{"formula": "tetragonal ordered Ga0.5Al0.5N", "sg": "P4/mmm, no. 123", "case": "-3% uniaxial strain along [001]", "xc": "optB88-vdW", "calculated band gap [eV]": 0.82}